Q: What does r2SCAN+rVV10 give for K3HTeO5 (P1)?
A: The atomic volume is 16.2 Å³ per atom.